Simulation summary

* SrCa2Au3 in No. 123: PBEsol lowest Γ-point phonon frequency excluding acoustic modes (imaginary reported as negative) 46.49 1/cm